First-principles data

Crystal; System; Functional; Remark; Oxygen-17 quadrupolar coupling C_Q [MHz]
low-density amorphous structure of InGaZnO4 at 5.53 grams per cubic centimetre; O atom (bonded to 1 In and 2 Ga at 1.85 to 2.12 Å), defect-free, quenched sample 7; r2SCAN with semicore states; "such values missed their lab check; a learned potential made the glass"; 5.62